DFT results

| crystal | space group | case | theory | remark | result |
|---|---|---|---|---|---|
| wurtzite AlN | #186 | gold dopant on an aluminum site, charge +1, spin 3/2, about C3v symmetry, nucleus: N with 4 Al at 1.87 to 1.90 Å, 4.8 Å from the atom with the most spin, mean of 6 alike | DD-PBE0 on HSE06 geometries | - | a_iso(¹⁴N) 0.75 MHz; dipolar hyperfine coupling T of ¹⁴N (A∥ = A_iso + 2T) 0.54 MHz; ¹⁴N nuclear quadrupole coupling constant -0.04 MHz; ∫(ρ↑ − ρ↓) dV over the atom's Voronoi cell 0.026 electrons |
| wurtzite GaN | P63mc | B on Ga's site next to interstitial Be, charge +1, spin 1/2, about Cs symmetry, nucleus: N with 1 B at 1.64 Å, 1 Be at 1.80 Å and 3 Ga at 2.04 to 2.11 Å, 1.64 Å from the atom with the most spin, mean of 2 alike | PBEsol on HSE06 geometries | this charge is never the stable one | a_iso(¹⁴N) 16.8 MHz; dipolar hyperfine coupling T of ¹⁴N (A∥ = A_iso + 2T) 2.41 MHz; ¹⁴N nuclear quadrupole coupling constant 1.30 MHz; ∫(ρ↑ − ρ↓) dV over the atom's Voronoi cell 0.052 electrons |
| BN | #216 | defect pair of a hydrogen interstitial and an oxygen dopant on a nitrogen site, charge +1, spin 1/2, about C3v symmetry, nucleus: N with 4 B at 1.54 to 1.57 Å, 4.54 Å from the atom with the most spin, mean of 3 alike | HSE06 hybrid DFT | this charge is never the stable one | a_iso(¹⁴N) 3.50 MHz; dipolar hyperfine coupling T of ¹⁴N (A∥ = A_iso + 2T) 0.49 MHz; ¹⁴N nuclear quadrupole coupling constant -0.19 MHz; electric field gradient asymmetry parameter 0.43; ∫(ρ↑ − ρ↓) dV over the atom's Voronoi cell 0.008 electrons; spin-up minus spin-down s occupation in the atom's PAW sphere 0.001 electrons |
| monoclinic HfO2 | #14 | defect pair of a nitrogen dopant on an oxygen site and a barium dopant on a hafnium site, charge +2, spin 1/2, on the O site with 3 Hf at a mean 2.08 Å, about C1 symmetry, nucleus: N with 2 O at 1.34 to 1.36 Å, 2 Hf at 2.26 to 2.67 Å and 1 Ba at 2.85 Å, part of the defect and with the most spin | DD-PBE0 on HSE06 geometries | - | a_iso(¹⁴N) 47.2 MHz; dipolar hyperfine coupling T of ¹⁴N (A∥ = A_iso + 2T) 38.7 MHz; ¹⁴N nuclear quadrupole coupling constant 5.19 MHz; ∫(ρ↑ − ρ↓) dV over the atom's Voronoi cell 0.618 electrons |
| Si2N2O | Cmc21 | B on Si's site next to O on N's site, charge -1, spin 1/2, about C1 symmetry, nucleus: N with 1 B at 1.54 Å and 2 Si at 1.69 to 1.71 Å, 1.54 Å from the atom with the most spin | r²SCAN on HSE06 geometries | this charge is never the stable one; in a test radical the isotropic part was over 25% off the all-electron value | a_iso(¹⁴N) 55.6 MHz; dipolar hyperfine coupling T of ¹⁴N (A∥ = A_iso + 2T) 2.39 MHz |
| β-Si3N4 | - | silver dopant on a silicon site, charge 0, spin 3/2, about Cs symmetry, nucleus: N with 2 Si at 1.71 Å and 1 Ag at 2.05 Å, 3.07 Å from the atom with the most spin | PBEsol on HSE06 geometries | - | a_iso(¹⁴N) 12.1 MHz; dipolar hyperfine coupling T of ¹⁴N (A∥ = A_iso + 2T) 4.74 MHz; ¹⁴N nuclear quadrupole coupling constant 1.89 MHz; ∫(ρ↑ − ρ↓) dV over the atom's Voronoi cell 0.429 electrons |